Computed values

compound	symmetry	system	theory	remark	result
triclinic C₁₂H₁₂Cl₄N₂Pt	P1̄	-	rev-vdW-DF2	doubtful	directional harmonic mean hole mass ⟨1/m_h*⟩⁻¹ 3.830 m0
orthorhombic La₃NbO₇	Pnma	(100) biaxial strain, ε_∥ = +2.4%, ε_⊥ = 0	DFT (PBEsol)	-	directional harmonic mean hole mass ⟨1/m_h*⟩⁻¹ 3.364 m0; strain energy per atom 13.37 meV atom⁻¹; direction-averaged in-plane stress σ_ip (positive for tension) 5.727 GPa